When the magnesium silver zinc selenide MgAgZn2Se4 (space group I-42m) is calculated with HSE06, the volume per atom is 24.7 A^3/atom. When the Ba-Sr compound BaSr4 (space group R-3m) is calculated with r2SCAN+SOC, the volume per atom is 57.4 A^3/atom. We ran PET-OMat-S (machine-learned potential) on B2 RhAl (space group Pm-3m) and found that its volume per atom is 13.5 A^3/atom. When AlO6PbSnTi (space group Pm) is calculated with OFR2, the volume per atom is 12.3 A^3/atom.